Simulation summary

The neutral vanadium vacancy in V3N2 (space group R-3c) (40-atom cell) was studied in HISS, where its DOS within ~0.4 eV of EF equals 0.347 states/eV per atom.
Hf3ZrC3N (space group Cm) was studied in HSE12, where its DOS within ~0.4 eV of EF equals 0.120 states/eV per atom.
The (100) surface of TlNbOF4 (space group C2) (9.3 Å film) was studied in HISS, where its valence band maximum below the vacuum level equals 9.24 eV.
A S atom occupying a Br lattice site in VBr2I (space group Cmcm) (1 in 16) was studied in r2SCAN+D3(BJ) (remark: doubtful: the cells may differ in a second way, such as a distortion that only some of them made, so their differences needn't come from the stated change), where its DOS within ~0.4 eV of EF equals 0.333 states/eV per atom and its DOS spin polarization near EF equals 98.56 %.